DFT results

Within DFT-r2SCAN, the Σ9 (221)[1-10] symmetric tilt grain boundary in CsCl-type NiAl (pulled along its normal at 0 K with the lateral lattice held, 56-site bicrystal 4.0 Å across at its narrowest with boundaries 14 Å apart, 450 eV cutoff, strain counted from the clean bicrystal's length) (remark: a lower structure of the boundary may exist) is found to have a distance between the Al-Ni neighbours that the load stretches most (at the highest stress) of 3.64 Å, a radius of the largest void, to the nearest nucleus (at the highest stress) of 2.3 Å and a largest lateral slip between neighbouring atoms (at the highest stress) of 0.5 Å.